DFT results

Cu3AuS2 [#166] | r²SCAN | Vzz at the Cu nucleus -10.8 ×10²¹ V/m² | (Vxx − Vyy)/Vzz at the Cu site 0.17 | size of the Cu NMR quadrupolar coupling CQ 57.6 MHz | position of the highest-frequency peak in the copper NQR spectrum 28.9 MHz | Vzz at the S nucleus 4.89 ×10²¹ V/m² | (Vxx − Vyy)/Vzz at the S site 0.00
TlYS2 [#166] | r²SCAN+rVV10 | Pugh's ductility index (B/G) 1.75 | P-wave velocity VP 4.01 km s⁻¹ | shear sound velocity 2.28 km s⁻¹ | average sound velocity 2.54 km s⁻¹ | Debye temperature θD 256 K | minimum lattice thermal conductivity κ_min 0.55 W/(m·K)
CaMg4Ga2 [#136] | r²SCAN | average QTAIM atomic volume of Ca 16.4 Å³ | average QTAIM atomic volume of Mg 10.4 Å³ | average QTAIM atomic volume of Ga 49.9 Å³
Sr2Pt4InSb3 [P-4m2] | r²SCAN | ρ 10.3 g/cm^3
SrBi3Fe3TiO12 [#146] | r²SCAN+U | nearest-neighbour bond length d(Ti–O) 1.86 Å | nearest-neighbour bond length d(Fe–O) 1.95 Å | nearest-neighbour bond length d(Bi–O) 2.25 Å | nearest-neighbour bond length d(Sr–O) 2.53 Å
Tb3Zn11 [#71] | r²SCAN | stiffness matrix element C11 167 GPa | stiffness matrix element C12 73.1 GPa | stiffness matrix element C13 26.2 GPa | stiffness matrix element C22 111 GPa | stiffness matrix element C23 68.8 GPa | stiffness matrix element C33 155 GPa
CrB-type HfAl [#63] | r²SCAN | modulus of rigidity (G) 81.7 GPa | E 201 GPa | Poisson's ratio (μ) 0.23 | ρ 9.09 g/cm^3 | bulk modulus under hydrostatic loading 124 GPa | universal elastic anisotropy index 0.58; vs experiment: density = 8.97 g/cm³ (Bf type, powder, directly measured density)
Ca3Y2Mg4 [#164] | r²SCAN | nearest-neighbour bond length d(Y–Mg) 3.25 Å | nearest-neighbour bond length d(Ca–Mg) 3.28 Å
Ti5NbC5 [#12] | r²SCAN | mean atoms-in-molecules (AIM) charge on Ti 1.55 e | mean atoms-in-molecules (AIM) charge on Nb 1.90 e | mean atoms-in-molecules (AIM) charge on C -1.93 e
NiAuAs4 [#14] | r²SCAN | Ni 3d partial density of states at the Fermi level per eV per Ni atom 0.63 | Au 5d partial density of states at the Fermi level per eV per Au atom 0.21 | As 4s partial density of states at the Fermi level per eV per As atom 0.075 | As 4p partial density of states at the Fermi level per eV per As atom 0.35
NaTiIO6 [P-31c] | r²SCAN shifted to the HSE06 gap | refractive index perpendicular to the c axis at 589 nm 2.03 | real part of the refractive index for E ∥ c at 589 nm 1.83
BaPt2Sb2 [#12] | r²SCAN | spectral width of the indefinite-permittivity range 0.00 eV | avg. Im ε_inter for λ from 800 to 2500 nm 27